Simulation summary

Mg3Hf3Ir3In2Ga (Imm2) by DFT-PBEsol (remark: doubtful) -> relative permittivity ε_r (electronic contribution, averaged over directions) 19.58, static refractive index n(0) averaged over directions 4.425
zinc blende CdS (F-43m) by r2SCAN+D4 -> relative permittivity ε_r (electronic contribution, averaged over directions) 5.497, static refractive index n(0) averaged over directions 2.345, birefringence n_∥ − n_⊥ relative to the optic axis 0.000; vs measured: electronic permittivity 5.27 (zincblende), refractive index 2.5 (hawleyite, at 589 nm); CdS (P63mc): size of the birefringence 0.017 (single crystal, at 1400 nm)
RbMg3ZnPAs2 (Pmm2) by DFT-PBEsol (remark: doubtful) -> relative permittivity ε_r (electronic contribution, averaged over directions) 8.353, static refractive index n(0) averaged over directions 2.890
La2InS4Cl (C2/m) by DFT (r2SCAN) -> relative permittivity ε_r (electronic contribution, averaged over directions) 6.825, static refractive index n(0) averaged over directions 2.612
RbKMgGeO4 (I-4) by DFT-PBEsol -> relative permittivity ε_r (electronic contribution, averaged over directions) 2.899, static refractive index n(0) averaged over directions 1.703, birefringence n_∥ − n_⊥ relative to the optic axis -0.014
CuZn2AlS4 (I-42m) by DFT (r2SCAN) -> relative permittivity ε_r (electronic contribution, averaged over directions) 5.723, static refractive index n(0) averaged over directions 2.392, birefringence n_∥ − n_⊥ relative to the optic axis -0.010
Sr3CaO4 (P-43m) by r2SCAN+D4 -> relative permittivity ε_r (electronic contribution, averaged over directions) 3.151, static refractive index n(0) averaged over directions 1.775, birefringence n_∥ − n_⊥ relative to the optic axis 0.000
RbBrF2 (P63/mmc) by DFT-PBEsol -> relative permittivity ε_r (electronic contribution, averaged over directions) 2.176, static refractive index n(0) averaged over directions 1.475, birefringence n_∥ − n_⊥ relative to the optic axis 0.196
Sr3Be3SbAs2H3 (R3) by r2SCAN+D3(BJ)-ATM -> relative permittivity ε_r (electronic contribution, averaged over directions) 8.039, static refractive index n(0) averaged over directions 2.835
LaLuCu2O2Se2 (P4mm), uniaxially strained by -2.4% along [100], zero transverse strain by DFT-PBEsol (remark: doubtful) -> relative permittivity ε_r (electronic contribution, averaged over directions) 8.603, static refractive index n(0) averaged over directions 2.933
Li2ZnBr4 (P-42m) by DFT-PBEsol -> relative permittivity ε_r (electronic contribution, averaged over directions) 3.174, static refractive index n(0) averaged over directions 1.781, birefringence n_∥ − n_⊥ relative to the optic axis 0.004
LiCu3TiTe4 (P-43m), (111) in-plane biaxial strain of +4.5% by HLE16 -> relative permittivity ε_r (electronic contribution, averaged over directions) 6.732, static refractive index n(0) averaged over directions 2.595
MgTa2O6 (C2/m) by N12 (remark: doubtful: the cells may differ in a second way, such as a distortion that only some of them made, so their differences needn't come from the stated change) -> relative permittivity ε_r (electronic contribution, averaged over directions) 3.990
LiTa2NbO8 (Cm) by DFT-PBEsol -> relative permittivity ε_r (electronic contribution, averaged over directions) 4.660, static refractive index n(0) averaged over directions 2.159
Zn2TiSnO6 (R3) by r2SCAN+D3(BJ) -> relative permittivity ε_r (electronic contribution, averaged over directions) 4.832, static refractive index n(0) averaged over directions 2.198, birefringence n_∥ − n_⊥ relative to the optic axis -0.163
SrSiAs2 (I-42d) by DFT (LDA) (remark: doubtful) -> relative permittivity ε_r (electronic contribution, averaged over directions) 11.31, static refractive index n(0) averaged over directions 3.363
Cs3RbAu2AsP (Pm) by r2SCAN+D3(BJ) (remark: doubtful) -> relative permittivity ε_r (electronic contribution, averaged over directions) 6.216, static refractive index n(0) averaged over directions 2.493
In3NbS4 (I-43m) by AM05 -> relative permittivity ε_r (electronic contribution, averaged over directions) 8.781, static refractive index n(0) averaged over directions 2.963, birefringence n_∥ − n_⊥ relative to the optic axis 0.000
Cs4AuCl3 (Pm-3m) by DFT-PBEsol -> relative permittivity ε_r (electronic contribution, averaged over directions) 2.914, static refractive index n(0) averaged over directions 1.707, birefringence n_∥ − n_⊥ relative to the optic axis 0.000
CsLiHgS2 (I-4m2) by DFT-PBEsol (remark: doubtful) -> relative permittivity ε_r (electronic contribution, averaged over directions) 5.707, static refractive index n(0) averaged over directions 2.389
BaSrAuBi (F-43m) by EV93 (remark: doubtful) -> relative permittivity ε_r (electronic contribution, averaged over directions) 22.02, static refractive index n(0) averaged over directions 4.693
8H-ZnS (P63mc), +0.8% biaxial strain in the (11-20) plane by r2SCAN+D4 -> relative permittivity ε_r (electronic contribution, averaged over directions) 5.421, static refractive index n(0) averaged over directions 2.328; vs measured: unstrained ZnS (phase not stated): electronic permittivity 5.2 (optical dielectric constant), refractive index 2.356 (298 K)
In2GaAuO6 (P-1), on the lattice of ScIn2AuO6 by DFT (r2SCAN) -> relative permittivity ε_r (electronic contribution, averaged over directions) 5.635, static refractive index n(0) averaged over directions 2.374
Mg2SiO4 (Cmc21) by r2SCAN+D3(BJ) -> relative permittivity ε_r (electronic contribution, averaged over directions) 3.085, static refractive index n(0) averaged over directions 1.756; vs measured: Mg2SiO4 (forsterite, Pnma): refractive index 1.63 (at 589 nm, single listed value)